LAK on r2SCAN geometries gives an O atom (bonded to 1 In and 2 Ga at 1.86 to 2.06 Å) in amorphous indium gallium zinc oxide with an atomic ratio of In:Ga:Zn = 1:2:1 (quenched sample no. 3, free of defects) (remark: such values missed their lab check; a learned potential made the glass) a quadrupole coupling C_Q of ¹⁷O of 5.06 MHz.
LAK on r2SCAN geometries gives an O atom (bonded to 2 In and 1 Ga; 3.73 Å from the defect) at interstitial H (charge -1; as a hydroxyl; nearest metals Ga at 2.5 Å, In at 2.6 Å, In at 2.8 Å, In at 2.9 Å and In at 3.0 Å) in amorphous oxide of In and Ga in the atomic ratio 1:1 (remark: such values missed their lab check; a learned potential made the glass; metals trap two of the electrons, and in HSE06 such forms are almost never as stable as charge +1; includes a lasting rearrangement of the glass) a quadrupole coupling C_Q of ¹⁷O of 4.75 MHz.